Computed values

Calculations on Cs12CaHg11Sb12Se36 (Cm) with HSE06 hybrid DFT yield a formation enthalpy of -0.65 eV atom⁻¹.
With r2SCAN meta-GGA, we obtain for Rh$_{31}$Zn (Pm-3m, #221) a formation enthalpy of -0.02 eV atom⁻¹.
Calculations on NaUCl$_{6}$ (R3, #146) with r²SCAN+rVV10 yield a formation enthalpy of -2.05 eV atom⁻¹.
With HSE06 hybrid DFT, we obtain for AlSiTe (R-3m, #166) a formation enthalpy of -0.33 eV atom⁻¹.